Calculations on rhombohedral AgNbO₃ (space group R3c, rhombohedral) with r2SCAN meta-GGA yield a hole effective mass in the heaviest direction of 5.49 m_e, a splitting between the top two valence bands at the VBM of 0.18 eV, a minimum energy separation to the next conduction band for states near the CBM of 0.00 eV, a minimum energy spacing between the highest and second-highest valence bands near the band edge of 0.00 eV and a conduction-band complexity factor of 9.4.
Calculations on monoclinic LiSr₂Be(B₂O₅)(BO₃) (space group P2₁/c, monoclinic) with r2SCAN meta-GGA yield a hole effective mass in the heaviest direction of 45.18 m_e, a splitting between the top two valence bands at the VBM of 0.01 eV, a minimum energy separation to the next conduction band for states near the CBM of 0.86 eV, a minimum energy spacing between the highest and second-highest valence bands near the band edge of 0.00 eV, a magnitude of the exchange splitting of the conduction band edge of 0.00 eV and an energy separation between the VBM and the opposite-spin valence band edge of 0.00 eV.